Simulation summary

Q: What does hybrid DFT (HSE06) give for RhOF (Pmmn)?
A: The calculated monolayer bandgap E_g is 2.29 eV.

Task: estimate the r²SCAN+rVV10 result for GdCBr (C2/m).
Answer: calculated monolayer bandgap E_g 0.00 eV

Task: estimate the r²SCAN+rVV10 result for V2PTe2 (R-3m).
Answer: calculated monolayer bandgap E_g 0.00 eV

Task: estimate the r²SCAN+rVV10 result for Ba2Rh2Ga (R-3m).
Answer: calculated monolayer bandgap E_g 0.00 eV

Q: What does hybrid DFT (HSE06) give for Fe2VSe3 (P21/m)?
A: The calculated monolayer bandgap E_g is 0.68 eV.

Q: What does hybrid DFT (HSE06) give for AgScI4 (P2/m)?
A: The calculated monolayer bandgap E_g is 1.90 eV.

Q: What does hybrid DFT (HSE06) give for PaICl (C2/m)?
A: The calculated monolayer bandgap E_g is 0.31 eV.

Task: estimate the r²SCAN+rVV10 result for Mn2PtS6 (C2/m).
Answer: calculated monolayer bandgap E_g 1.09 eV, calculated minimum direct band gap of the monolayer 1.09 eV and calculated monolayer band gap with spin-orbit coupling 1.05 eV

Task: estimate the r²SCAN+U+rVV10 result for Pb2MnI6 (P-31m).
Answer: calculated monolayer bandgap E_g 3.03 eV, calculated smallest monolayer direct gap within a single spin channel 3.14 eV and calculated monolayer band gap with spin-orbit coupling 2.37 eV

Q: What does hybrid DFT (HSE06) give for Pa(PO4)F2 (Pmmn)?
A: The calculated monolayer bandgap E_g is 5.31 eV.

Task: estimate the hybrid DFT (HSE06) result for IrAsS4 (C2/m).
Answer: calculated monolayer bandgap E_g 1.37 eV

Task: estimate the hybrid DFT (HSE06) result for C6H18HgMnN4Sb2Se5 (P-1).
Answer: calculated monolayer bandgap E_g 2.08 eV

Task: estimate the hybrid DFT (HSE06) result for diantimony trisulfide (R-3m).
Answer: calculated monolayer bandgap E_g 1.22 eV

Q: What does hybrid DFT (HSE06) give for GdSeAt (Pmmn)?
A: The calculated monolayer bandgap E_g is 3.09 eV.

Task: estimate the r²SCAN+rVV10 result for C6H8ClCuN2 (C2/c).
Answer: calculated monolayer bandgap E_g 1.50 eV

Q: What does r²SCAN+rVV10 give for titanium(II) telluride (P4/nmm)?
A: The calculated monolayer bandgap E_g is 0.00 eV.